[LDA] NaTaO3 in R-3: calculated E_g = 4.56 eV [experiment: NaTaO3 (phase not stated): band gap = 4.0 eV (powder, NiO-loaded photocatalyst)]
[PBE+D4] BaSrNF (11-20) surface in R3m, rhombohedral, t_film = 3.8 Å: calculated E_g = 0.48 eV
[LDA] Al3PAs2 (100) surface in I-4m2, tetragonal, t_film = 3.9 Å: calculated E_g = 1.90 eV
[LDA] potassium aluminium molybdate (10-10) surface in P-3m1, trigonal, t_film = 9.7 Å: calculated E_g = 0.59 eV
[HSE06] InSb3Se2Te4 in Pm, monoclinic, nanosheet, 2L: calculated E_g = 0.30 eV
[PBEsol] ordered Ga0.6Al0.4P0.2Sb0.8 (100) surface in Imm2, orthorhombic, t_film = 8.5 Å: calculated E_g = 0.34 eV
[PBEsol] YGaN2 in P3m1, trigonal: calculated E_g = 0.93 eV
[r2SCAN] cinnabar-type cadmium(II) telluride: calculated E_g = 0.72 eV [experiment: CdTe (phase not stated): band gap = 1.5 eV (bulk crystal)]
[HSE06@PBE] HfS3 in P21/m, sheet, 2 layers: calculated E_g = 2.02 eV [experiment: bulk HfS3 (ZrSe3 type, P21/m): optical gap = 1.95 eV (diffuse reflectance spectroscopy)]
[PBE] ordered W0.25Mo0.75 (110) surface in Cmme, orthorhombic, t_film = 7.8 Å: calculated E_g = 0.00 eV
[PBEsol] SrCaPBr (110) surface in P4/mmm, tetragonal, t_film = 6.1 Å: calculated E_g = 0.90 eV
[LDA] molysite (FeCl3) in R-3 (remark: not the ground state): calculated E_g = 0.18 eV